Computed values

4H-carborundum, point defect Cu(Si), 4H polytype, charge -2, spin 1/2, on the hexagonal site of Si, about Cs symmetry, nucleus: Cu with 4 C at 2.01 to 2.05 Å, part of the defect and with the most spin by HSE06 → net spin on the atom (in its Voronoi cell) 0.467 electrons, net p spin on the atom (in its PAW sphere) 0.027 electrons, net d spin on the atom (in its PAW sphere) 0.400 electrons
zinc-blende InP (F-43m), vacancy of P, charge 0, spin 1/2, about D2d symmetry, nucleus: P with 4 In at 2.56 Å, 6.54 Å from the atom with the most spin, mean of 8 alike by r2SCAN on HSE06 geometries (remark: this charge is never the stable one; a mean over unlike nuclei or directions) → net spin on the atom (in its Voronoi cell) 0.008 electrons